DFT results

Task: estimate the DFT (r2SCAN) result for Sc₄BiS₂ [#62].
Answer: ΔEf -1.45 eV/atom

Q: What does r²SCAN+rVV10 give for the BiO₂(111) surface [#15] (remark: a learned potential puts a cut that couldn't be used 0.07 J/m² lower)?
A: The IE (semilocal DFT) is 7.72 eV and the semilocal EA is 5.87 eV.

Q: What does DFT (r2SCAN) give for CeIrCd₂ [#63] (remark: the magnetic order is undecided)?
A: The largest atom-resolved magnetic moment is 0.54 μB, the net magnetization is 0.00 T, the absolute spin polarisation at the Fermi level is 0.00 % and the energy gain of the FM state over the most stable alternative spin configuration is -4 meV per magnetic atom.

Q: What does DFT (r2SCAN) give for the WMo₂O₆(100) surface [#136]?
A: The surface energy γ is 1.35 J m-2.

Task: estimate the DFT (r2SCAN) result for Hf₂Nb₂C₃ [#12].
Answer: shear modulus G 146 GPa and E-modulus 357 GPa

Task: estimate the DFT (r2SCAN) result for GdICl₂ [#11].
Answer: ΔEf -2.26 eV/atom

Q: What does DFT (r2SCAN) give for LiHf₂Re [#225]?
A: The ΔEf is -0.19 eV/atom.

Task: estimate the r²SCAN+rVV10 result for Ba₃SnP₃ [#14].
Answer: bulk modulus B 42 GPa

Task: estimate the G0W0@r²SCAN result for CsLaTe₂ [#166].
Answer: theoretical Eg^QP (G₀W₀) 2.67 eV

Q: What does DD-RSH-CAM with spin-orbit coupling give for TlAgSe [#62]?
A: The theoretical lowest direct band-to-band transition energy minus band gap in DD-RSH-CAM is 0.21 eV.

Task: estimate the r²SCAN+rVV10 result for CuCrP₂Te₆ [#5] (remark: the magnetic order is undecided).
Answer: largest atom-resolved magnetic moment 3.03 μB, net magnetization 0.00 T and energy gain of the FM state over the most stable alternative spin configuration -1 meV per magnetic atom

Q: What does DFT (r2SCAN) give for the Hf₅CN₄(10-110) surface [#166]?
A: The adsorption energy of the undissociated H₂O molecule with the r²SCAN meta-GGA is -0.77 eV.